Calculated properties

the aqueous equilibrium [In(H2O)6]³⁺ + C3H3N2⁻ ⇌ [In(C3H4N2)(OH)(H2O)4]²⁺ + H2O, ligand, in any protonation state: imidazole / ωB97M-V/SMD//B3LYP-D4 with 12 explicit outer waters plus a DLPNO-CCSD(T) correction found without them (remark: the same calculation in ωB97M-V/SMD missed its lab check; the method's mean absolute error on like measurements is 2.3 log units) / log10 of the complex formation constant at 25 °C: 16.9